a learned potential, on slabs that it relaxed and DFT didn't predicts that ordered HgGe₀.₅Si₀.₅As₂ [I4̄] has a mean surface energy γ of the equilibrium morphology (slabs relaxed by ML force field, not by DFT) of 0.73 J m⁻², a relative area of the predominant {hkl} family on the equilibrium crystal shape (ECS), from MLIP-optimized slabs without DFT reoptimization of 21 %, an equilibrium crystal shape (ECS) flatness (slabs relaxed by ML potential, not DFT) of 1, an elongation of the Wulff polyhedron based on surface slabs relaxed by a machine-learned force field instead of DFT of 1.02 and a Wulff shape sphericity (MLIP-relaxed slabs, no DFT relaxation) of 0.96. DFT (r2SCAN) gives Bi1 Ir1 Sb1 [P2₁/c] a theoretical density of 12.19 g/cm^3, an energy relative to competing phases of -17 meV per atom and an E_coh per atom of 4.25 eV/atom. DFT (r2SCAN) predicts that Ge2 Hf1 O6 [C2/c] has a cell volume per atom of 14.0 A^3/atom. BEEF-vdW, on RPBE's structures predicts that the N1 Ta1 Zr1(001) surface [P4/nmm] has a BEEF-vdW adsorption energy of CO of -0.79 eV. DFT (r2SCAN) gives the (210) surface of ScNi4Au [F-43m] a surface energy γ of 2.15 J m⁻². optB86b-vdW predicts that In2CrTe4 [P-3m1] has a computed band gap of 0.00 eV. DFT (r2SCAN) predicts that La2MgTiO6 [P21/c] has an elastic shear modulus of 91 GPa and a Young's modulus of 229 GPa. r²SCAN+U predicts that Ca1 O7 V3 [Pnma] (remark: the magnetic order is undecided) has a net spin moment of 0.00 μB/atom. HSE06, as a correction to r²SCAN+rVV10 gives the Ag2 S1 Sn1 Te2(100) surface [Cmc2₁] a HSE06 ionization potential of the most stable surface of 5.21 eV and a HSE06 electron affinity of 4.50 eV. DFT (r2SCAN) predicts that the (011) surface of TlGa15Ge8S8 [C2] has a surface energy γ of 0.68 J m⁻². DFT (r2SCAN) predicts that Nb2 Tc1 [I4/mmm] has a cell volume per atom of 16.7 A^3/atom. r²SCAN+rVV10 gives the Mo1 Tc1 Ti1(001) surface [Cmcm] a work function of 4.57 eV. DFT (r2SCAN) gives Co3Ni [P63/mmc] an elastic shear modulus of 114 GPa and a Young's modulus of 293 GPa. DFT (r2SCAN) gives the (111) surface of Sc11Ir4 [Fm-3m] a surface energy γ of 1.48 J m⁻². BEEF-vdW, on RPBE's structures predicts that the Mn1 Ni7(111) surface [Fm3̄m] has a BEEF-vdW hydrogen adsorption energy E_ads of -0.39 eV, a BEEF-vdW sulfur adsorption energy E_ads of -1.65 eV and an E_ads(H) − E_ads(S) (BEEF-vdW) of 1.26 eV. DFT (r2SCAN) gives B6 Nb3 Ti2 [Cmmm] a net spin moment of 0.00 μB/atom. DFT (r2SCAN) gives the (110) surface of Ta3Re [Fm-3m] a surface energy γ of 2.88 J m⁻². r²SCAN+rVV10 predicts that ZrTeS [P-3m1] has a theoretical density of 5.22 g/cm^3, an energy relative to competing phases of 35 meV per atom, an E_coh per atom of 5.25 eV/atom and a DOS at EF of 0.26 per eV per atom. DD-RSH-CAM with spin-orbit coupling predicts that α-Zn₂V₂O₇ [C2/c] has a computed band gap of 5.66 eV. DFT (r2SCAN) predicts that B2 Nb5 Si1 [I4/mcm] has an E_f of -0.73 eV/atom. r²SCAN+rVV10, harmonic gives Bi3AsTe6 [R3m] a lowest Γ-point optical phonon frequency (r2SCAN, negative if imaginary) of 12 cm^-1, an ω_max(Γ) (r2SCAN, no LO-TO splitting) of 175 cm^-1, a DFT (r2SCAN) frequency of the lowest-lying period-doubling lattice mode (imaginary taken as negative) of 9 cm^-1, a frequency of the most unstable phonon mode from r2SCAN (negative, or 0 if all modes are stable) of 0 cm^-1, a highest lattice vibrational frequency from the r2SCAN meta-GGA of 176 cm^-1 and a mean vibrational frequency from the r²SCAN functional of 85 cm^-1. DFT (r2SCAN) predicts that m-Ag₂Mo₂O₇ has an E_f of -1.60 eV/atom. DFT (r2SCAN) predicts that the Ba1 Bi3 Ca1(101) surface [Pnna] (remark: on (101), N next to Ba and Ca, H to Bi and Ca) has a dissociative adsorption barrier of gas-phase NH₃ (r2SCAN) of 0.51 eV, a r2SCAN NH₃* dissociation barrier of 1.40 eV and a r2SCAN saddle-point energy for NH₃ dissociation of 0.507 eV. hybrid DFT (HSE06) gives MnGa4O8 [C2/m] a computed direct gap Eg^dir of 3.54 eV. r²SCAN+U predicts that the Cr1 Fe1 Mg1 O4(103) surface [Imma] (remark: may be polar) has a surface energy γ of 1.74 J m⁻². DFT (r2SCAN) gives Ba1 Mg6 Si2 [P4/mmm] an E_f of -0.20 eV/atom. hybrid DFT (HSE06) predicts that Bi1 Li1 S2 [R3̄m] has a computed band gap of 2.02 eV. r²SCAN, against HSE06's band edges gives Mg on the Sc site (MgSc) in S3 Sc2 [Fddd] a donor ionization energy of 1.80 eV, a distance of the deepest charge transition level from the closer band edge of 0.20 eV and an acceptor charge transition level referenced to the VBM of 0.20 eV. DFT (r2SCAN) predicts that In1 Nd6 Si2 [Immm] has an elastic shear modulus of 27 GPa and a Young's modulus of 69 GPa. r²SCAN+rVV10 gives zinc blende BeSe a cell volume per atom of 17.2 A^3/atom. HSEsol predicts that Ge3 Mg2 O8 [P4₃32] has a computed direct gap Eg^dir of 5.55 eV, a computed Eg (with SOC) of 5.50 eV, a theoretical density of 4.77 g/cm^3 and an energy relative to competing phases of 42 meV per atom. r²SCAN+U predicts that Cu8 Mn7 O16 Y1 [P1̄] has an E_f of -1.62 eV/atom.